First-principles data

[r2SCAN] Ti3VO8 (Pm): magnetic moment = 0.08 μB per atom
[rev-vdW-DF2] manganese disulfide (P6_3mc, No. 186), spins up-up-down-down: magnetic moment = 0.00 μB per atom
[MS-B86bl] MgInVCl6 (P312): magnetic moment = 0.22 μB per atom
[SCAN] Zr2TiVS8 (P-3m1): magnetic moment = 0.08 μB per atom
[PBEsol] CrHfCN (I-4m2, No. 119) (remark: doubtful: it relaxed to a cell whose proportions differ from the given one's by over 8%): magnetic moment = 0.55 μB per atom
[r2SCAN] CoNi4Cu3 (Cmm2, No. 35): magnetic moment = 0.51 μB per atom
[HSE12] Rh5PtNi4 (P3m1, No. 156), -3.6% uniaxial strain along [0001], other dimensions held (remark: doubtful: the cells may be in different spin or electronic states, so their differences needn't come from the stated change): magnetic moment = 1.02 μB per atom
[PBEsol] vanadium dioxide (Cmcm, No. 63), +1.5% biaxial strain in the (001) plane: magnetic moment = 0.33 μB per atom
[vdW-DF-cx] manganese(III) fluoride (Pm-3m, No. 221), spins ferromagnetic: magnetic moment = 1.00 μB per atom
[v2-sregTM] LiSmS2 (P4/mmm, No. 123): magnetic moment = 1.25 μB per atom
[r²SCAN+D3(BJ)] HfZrV2C2N2 (C2/m, No. 12): magnetic moment = 0.34 μB per atom
[r2SCAN] MnPdP (P-62m, No. 189), spins up-up-down: magnetic moment = 0.40 μB per atom
[vdW-DF2] TiCo7 (Fm-3m, No. 225): magnetic moment = 0.93 μB per atom
[mBJ] Ca2OsBiO6 (R-3, No. 148): magnetic moment = 0.30 μB per atom
[SOGGA] Co3Pt8 (C2/m, No. 12), on the lattice of Co3Ni8: magnetic moment = 0.42 μB per atom
[PBEsol] Mn3Fe3PdNi (Cmcm, No. 63): magnetic moment = 2.01 μB per atom